Calculated properties

When Pd on Ag's site in Ag2CdSiS4 (space group I-42m) is calculated with the study of a defect (r2SCAN, against HSE06's band edges), the ΔE_f of the defect at midgap under optimal growth conditions for its formation is 1.12 eV.
When tin-site titanium in tetragonal rutile tin dioxide is calculated with the study of a defect (r2SCAN, against HSE06's band edges, with one trapped carrier's self-interaction removed), the ΔE_f of the defect at midgap under optimal growth conditions for its formation is 0.36 eV.
When interstitial F in Cu2HgSnSe3S (space group Cm) is calculated with the study of a defect (r2SCAN, against HSE06's band edges), the ΔE_f of the defect at midgap under optimal growth conditions for its formation is 1.38 eV and the ΔE_f of the interstitial (E_F at mid-gap, μ of the pure element) is -1.96 eV.
When yttrium-site iron in alpha-yttrium disilicate (space group P-1, No. 2) is calculated with the study of a defect (r2SCAN, against HSE06's band edges), the ΔE_f of the defect at midgap under optimal growth conditions for its formation is 0.55 eV.
When a cobalt interstitial in MgS3Zn2 (space group Cmc2_1, No. 36) is calculated with the study of a defect (r2SCAN, against HSE06's band edges), the ΔE_f of the defect at midgap under optimal growth conditions for its formation is 2.09 eV and the ΔE_f of the interstitial (E_F at mid-gap, μ of the pure element) is 2.09 eV.
We ran the study of a defect (r2SCAN, against HSE06's band edges) on interstitial O in Mg2SnGeN4 (space group Pmn21) and found that its ΔE_f of the defect at midgap under optimal growth conditions for its formation is 4.87 eV and its ΔE_f of the interstitial (E_F at mid-gap, μ of the pure element) is 0.23 eV.
When a cobalt interstitial in O8Ti3Zn2 (space group P6_3mc, No. 186) is calculated with the study of a defect (r2SCAN, against HSE06's band edges), the ΔE_f of the defect at midgap under optimal growth conditions for its formation is -0.87 eV and the ΔE_f of the interstitial (E_F at mid-gap, μ of the pure element) is -0.87 eV.
We ran the study of a defect (r2SCAN+rVV10, against HSE06's band edges) on a sodium interstitial in Cu2Se2SnTe2Zn (space group C2, No. 5) and found that its ΔE_f of the defect at midgap under optimal growth conditions for its formation is 1.30 eV and its ΔE_f of the interstitial (E_F at mid-gap, μ of the pure element) is -0.50 eV.
We ran the study of a defect (r2SCAN, against HSE06's band edges) on calcium-site sodium in Bi2Ca2O5 (space group P-1, No. 2) and found that its ΔE_f of the defect at midgap under optimal growth conditions for its formation is 0.25 eV.
When lanthanum-site arsenic in La2O4 (space group C2/m, No. 12) is calculated with the study of a defect (r2SCAN, against HSE06's band edges), the ΔE_f of the defect at midgap under optimal growth conditions for its formation is 4.70 eV and the formation energy of the defect on its preferred site (Fermi level at midgap, most favourable chemical potentials) is 4.70 eV.
When a selenium interstitial in ordered CuAlTe0.5S1.5 (space group C2, No. 5) is calculated with the study of a defect (r2SCAN, against HSE06's band edges), the ΔE_f of the defect at midgap under optimal growth conditions for its formation is 2.61 eV and the ΔE_f of the interstitial (E_F at mid-gap, μ of the pure element) is 1.93 eV.
When interstitial S in GaAlAsP (space group R3m) is calculated with the study of a defect (r2SCAN, against HSE06's band edges), the ΔE_f of the defect at midgap under optimal growth conditions for its formation is 3.10 eV and the ΔE_f of the interstitial (E_F at mid-gap, μ of the pure element) is 1.92 eV.